Computed values

[PBEsol ΔSCF on r²SCAN+rVV10 geometries] clean amorphous InGaZnO4, surface Zn atom (bonded to 3 O, and to O of the adsorbate; 1.5 Å below the adsorbate-free surface's top heavy atom) beside reacted H2O2 (split into HO2 (on Zn) and H (on O)), coverage 0.86 per nm² (remark: its lab check passed, but had no case like this; one small patch, and a learned potential made the glass; its calibration, in a metal, may not carry over; other products may be lower): Zn 2p3/2 XPS binding energy referred to the vacuum level of the surface before adsorption and calibrated to a single measured peak = 1027.14 eV